Computed values

[r²SCAN] rhombohedral Sc₂H₄S (No. 166): magnitude of e²qQ/h at the S site = 4.29 MHz, max. NQR freq. (S) = 2.15 MHz
[r²SCAN] MgVPt14 (P4/mmm): largest sphere-integrated spin magnetisation = 1.10 Bohr magnetons